DFT results

In on the Sn site (In_Sn) in cassiterite (tin(IV) oxide) (charge +1, spin 1, about C2v symmetry, nucleus: Sn with 6 O at 2.05 to 2.08 Å, 3.64 Å from the atom with the most spin, mean of 4 alike) was studied in DD-PBE0 on HSE06 geometries (remark: the isotropic part lacks core polarization), where its isotropic ¹¹⁹Sn hyperfine coupling a equals 8.48 MHz and its axial ¹¹⁹Sn hyperfine coupling b (A∥ = a + 2b) equals -0.52 MHz.